First-principles data

Ta₂V₃CN₄ (space group I4/mmm, tetragonal) / PBE / density of states within about 0.2 eV of the Fermi level: 0.650 states/eV per atom
body-centered cubic Au / LDA / density of states within about 0.2 eV of the Fermi level: 0.276 states/eV per atom / mean Fermi velocity: 14.21 10⁵ m/s / energy relative to the fcc structure: 25.22 meV/atom